Calculated properties

Pt2SnTe3 (space group P-3m1) / r2SCAN+rVV10 / unscreened Drude plasma frequency ħω_p: 4.15 eV / minimum principal-axis bare plasma energy ħω_p,min: 3.27 eV / lowest plasmon excitation energy: 18.17 eV / Q_LSP (−ε′/ε″) at 633 nm: 0.11 / solar absorptance αs (opaque): 37 % / luminous transmittance T_lum for a 10 nm thin film: 20 %
MgZnGa (space group #187) / r2SCAN / mean Bader charge on magnesium atoms: 1.59 e / mean Bader charge on zinc atoms: -0.64 e / mean Bader charge on gallium atoms: -0.94 e
Rb₃Ac₂BiSe₆ (space group #12) / r2SCAN+rVV10 / ΔE(VB1–VB2): 0.01 eV
NaLa₂PaS₆ (space group #146) / r2SCAN+rVV10 / E_above_hull: 79 meV atom⁻¹ / cohesive energy Ec: 5.57 eV/atom / crystal density: 4.44 g cm⁻³ / formation energy with SOC: -2.085 eV/atom